Within DFT (PBEsol), a (0001) slab of Sr$_{3}$MnN$_{3}$ (space group P6$_{3}$/m) (film 10.4 angstroms in thickness) is found to have a work function Φ of 2.60 eV.

Nd$_{2}$O$_{2}$S (space group P-3m1) was studied in PBEsol+SOC, where its highest spin magnetic moment among all atomic sites equals 2.778 μ_B and its maximum absolute local orbital moment equals 2.074 μ_B.

Within MS0, a (11-20) slab of SrCrF$_{6}$ (space group R-3m) (film 3.6 angstroms in thickness) is found to have an ionization energy of 8.14 eV.

Within HSE06+D3(BJ), Ca2HFBr2 (space group #115) is found to have a calculated bandgap of 5.35 eV.